Calculated properties

Formula	Symmetry	System	Method	Remark	Result	experimental value
bismuth iron aluminum oxide BiFeAl2O6	R3	neutral aluminum vacancy (V_Al) (site 2 of 2), 40 atoms/cell	r²SCAN+rVV10	not the ground state	total spin magnetic moment of the cell 19 Bohr magnetons; maximum atom-resolved spin moment 4.013 Bohr magnetons	-
intermetallic Pd2InGa	P4/mmm	(110)-oriented surface, 10.9-Å-thick slab	GGA-PBEsol	-	electronic DOS in a window of about ±0.2 eV centered on the Fermi energy 0.359 states/eV per atom	-
magnesium rhodium germanide Mg2Rh3Ge2	R-3m	neutral germanium on the rhodium site (Ge_Rh) (14-fold site), 28-atom cell, chemical potentials of the pure elements	HSE06 hybrid DFT	doubtful: it includes the strain energy of another functional's geometry	defect formation enthalpy ΔHf 2.11 eV	-
strontium aluminum oxide Sr2Al2O5	Ima2	-	GGA-PBEsol	-	CBM effective mass 0.43 mₑ	-
NbPt	Pmma	(100) surface, 4.6 Å film	PET-OMat-S (machine-learned potential)	-	E_surf 1.89 J m⁻²	-
RuSbAs	P21/c	(010) surface, 12.8 Å film	r2SCAN meta-GGA	-	E_surf 1.26 J m⁻²	-
Ag6Mo2O7F3Cl	P3m1	-	GW (G0W0@r²SCAN)	-	theoretical width of the largest electronic gap close to EF 2.907 eV; theoretical HOMO-LUMO gap 2.907 eV	-
intermetallic Pt3PdNi4	P4mm	-	EAM (force field)	-	elastic modulus C44 87.92 GPa; Poisson's ratio (Hill) 0.370	-
intermetallic LaScCu4	P6/mmm	(10-10)-oriented surface, 11.0-Å-thick slab	HSE06 hybrid DFT	-	electronic DOS in a window of about ±0.2 eV centered on the Fermi energy 0.566 states/eV per atom	-
iron cobalt boride FeCo2B	Pnma	(010)-oriented surface, 6.5-Å-thick slab	GGA-PBEsol	-	mean nearest-neighbour (NN) spacing 2.000 Å; film thickness measured between the outermost atomic centers 5.524 Å; shortest interatomic distance 1.958 Å	-
intermetallic Sc8Hf2Zr	P-1	(001)-oriented surface, 13.7-Å-thick slab	GGA-PBEsol	-	vacuum work function 3.15 eV	-
α-rubidium telluride	Pnma	(110)-oriented surface, 9.4-Å-thick slab	r2SCAN meta-GGA	-	E_vac − E_CBM 1.21 eV	Rb2Te (phase not stated): electron affinity 0.5 eV